Calculated properties

formula; space group; method; remark; E_f [eV per atom]
ordered Sr0.5Ca0.5Y2O4; Amm2, #38; r2SCAN; -; -3.66
V5GaGe2; I4/mcm; PET-MAD-S 1.6 (machine-learned potential); -; -0.41
RuPdGa2; Fm-3m, #225; r2SCAN+SOC; doubtful: it includes the strain energy of another functional's geometry; -0.45
PtCuAl6; Pmmm; OFR2; doubtful: it includes the strain energy of another functional's geometry; -0.29